Calculated properties

According to HSE06, an oxygen vacancy defect complexed with calcium incorporated on the yttrium sublattice in bixbyite Y$_{2}$O$_{3}$ (S = 1/2 center of charge 0 and roughly C1 symmetry, on the Y site coordinated by 6 O at 2.28 Å on average) has a net spin on all the Ca atoms of 0.14 electrons, a net spin on all the O atoms of 0.26 electrons and a net spin on all the Y atoms of 0.60 electrons.
At the r2SCAN on HSE06 geometries level, calcium incorporated on the tin sublattice in rutile SnO$_{2}$ (space group P4$_{2}$/mnm, No. 136) (q = +1, S = 3/2, approximate Cs symmetry) (remark: the ground state is unsure) shows a net spin on all the Ca atoms of -0.01 electrons, a net spin on all the O atoms of 3.08 electrons and a net spin on all the Sn atoms of -0.06 electrons.
According to r2SCAN on HSE06 geometries, Ca on Ga's site next to Zn on Ga's site in wurtzite GaN (space group P63mc) (charge -1, spin 1/2, about Cs symmetry) has a net spin on all the Ca atoms of 0.04 electrons, a net spin on all the Ga atoms of -0.02 electrons, a net spin on all the N atoms of 0.96 electrons and a net spin on all the Zn atoms of 0.02 electrons.
At the HSE06 level, tantalum incorporated on the zirconium sublattice complexed with calcium incorporated on the zirconium sublattice in monoclinic ZrO$_{2}$ (space group P2$_{1}$/c, No. 14) (defect charge 0, electron spin 1/2, point symmetry ~C1) (remark: this charge is never the stable one) shows a net spin on all the Ca atoms of 0.00 electrons, a net spin on all the O atoms of 1.03 electrons, a net spin on all the Ta atoms of 0.00 electrons and a net spin on all the Zr atoms of -0.03 electrons.